With transition-state theory on rev-vdW-DF2//r2SCAN+rVV10, we obtain for the reaction Ru(dmbd)(CO)3 → Ru(dmbd)(CO)2* + CO (Ru(dmbd)(CO)3 = tricarbonyl(2,3-dimethylbutadiene)ruthenium) at a full inhibitor layer of acetic acid (bound by AcOH + NH2* → C2H3O2* + NH3; 4.3 per nm²) on a-Si₃N₄ with an areal density of 4.3 per nm² for NH₂ and 4.3 per nm² for NH (1.16 nm² slab cell, gas phase at 10 Pa) (remark: not checked against measurements; a spectator ligand has slipped on or left its metal; its edge-sharing tetrahedra may be unusually reactive; one patch of a glass that a learned potential made; the slab has a lower form; with estimated vibrations) a log10 of the rate constant from the adsorbed state in s⁻¹ at 250 °C of -12.8.

Calculations on the reaction O-H* + HfCl4 → O-HfCl3* + HCl at a full inhibitor layer of acetylacetone (enol) (bound by Hacac + OH* → C5H7O2* + H2O; 3.6 per nm²) on amorphous Al2O3 with 7.2 OH per nm² (1.11 nm² cell, gas at 10 Pa) with transition-state theory on ωB97M-V//r2SCAN+rVV10 (remark: not checked against measurements; one patch of a glass that a learned potential made; the slab has a lower form; with estimated vibrations) yield a log10 of the rate constant from the adsorbed state in s⁻¹ at 250 °C of -7.7.

Calculations on the reaction O-H* + Si2Cl6 → O-SiCl3* + SiHCl3 on amorphous SiO₂ surface bearing 4.1 OH groups per nm² (1.45 nm² slab cell, gas phase at 10 Pa) with transition-state theory on ωB97M-V//r2SCAN+rVV10 (remark: r2SCAN+rVV10 missed its lab check on sticking probabilities; a lower path may exist; one patch of a glass that a learned potential made; the slab has a lower form; with estimated vibrations) yield a log10 of the rate constant from the adsorbed state in s⁻¹ at 250 °C of -5.5.

With transition-state theory on rev-vdW-DF2//r2SCAN+rVV10, we obtain for the reaction O-H* + Hf(NMe2)4 → O-Hf(NMe2)3* + HNMe2 (Hf(NMe2)4 = tetrakis(dimethylamido)hafnium) at a full inhibitor layer of hexanethiol (bound by HexSH + OH* → C6H13S* + H2O; 4.2 per nm²) on amorphous HfO2 with 6.7 OH per nm² (1.19 nm² cell, gas at 10 Pa) (remark: not checked against measurements; a higher saddle may lie on the way; from a constrained structure, not a true saddle; one patch of a glass that a learned potential made; the top may be a constrained point on the way into the layer; with estimated vibrations) a log10 of the rate constant from the adsorbed state in s⁻¹ at 250 °C of -23.7.

With transition-state theory on rev-vdW-DF2//r2SCAN+rVV10, we obtain for the reaction aniline → C6H7N* (in which its C bonds to the surface's O) on O-precovered Ru(0001) (θ = 0.25 ML, hcp hollows, 2×2 structure) (1.01 nm² slab cell, gas phase at 10 Pa) (remark: this method missed its lab check on sticking probabilities; with estimated vibrations) a log10 of the rate constant from the adsorbed state in s⁻¹ at 250 °C of 2.6.

Calculations on the reaction HfCp(OMe)3 → C8H13HfO3* + H* (by C-H scission, with the H going to the surface's N; HfCp(OMe)3 = (cyclopentadienyl)trimethoxohafnium) on pristine (100) surface of TiN (1.16 nm² slab cell, gas phase at 10 Pa) with transition-state theory on optB88-vdW//r2SCAN+rVV10 (remark: r2SCAN+rVV10 missed its lab check on sticking probabilities; crowded by its periodic images) yield a log10 of the rate constant from the adsorbed state in s⁻¹ at 250 °C of 1.4.

With transition-state theory on rev-vdW-DF2//r2SCAN+rVV10, we obtain for the reaction MoO2(acac)2 → C10H13MoO6* + H* (by C-H scission; MoO2(acac)2 = bis(acetylacetonato)dioxomolybdenum) at a full inhibitor layer of acetic acid (bound by AcOH → C2H3O* + O* + ½ H2; 3.9 per nm²) on clean Mo(110) (1.54 nm² slab cell, gas phase at 10 Pa) (remark: not checked against measurements; with estimated vibrations) a log10 of the rate constant from the adsorbed state in s⁻¹ at 250 °C of -17.3.

Calculations on the reaction MoCp2H2 → MoH(C5H5)2* + H* (MoCp2H2 = bis(cyclopentadienyl)dihydridomolybdenum) at a full inhibitor layer of acetic acid (bound by AcOH → C2H3O2* + ½ H2; 7.4 per nm²), less one molecule per cell, on bare W(110) (1.48 nm² cell, gas at 10 Pa) with transition-state theory on rev-vdW-DF2//r2SCAN+rVV10 (remark: not checked against measurements; from a constrained structure, not a true saddle; its electronic state is in doubt; the inhibitors move aside, over an unknown barrier; with estimated vibrations) yield a log10 of the rate constant from the adsorbed state in s⁻¹ at 250 °C of -19.4.

Calculations on the reaction Si-H* + HfCp(OMe)3 → Si-Hf(C5H5)(OMe)2* + MeOH (HfCp(OMe)3 = (cyclopentadienyl)trimethoxohafnium) on Si(100)-(2×1), with one H on each dimer atom (1.18 nm² cell, gas at 10 Pa) with transition-state theory on ωB97M-V//r2SCAN+rVV10 (remark: r2SCAN+rVV10 missed its lab check on sticking probabilities; with estimated vibrations) yield a log10 of the rate constant from the adsorbed state in s⁻¹ at 250 °C of -0.9.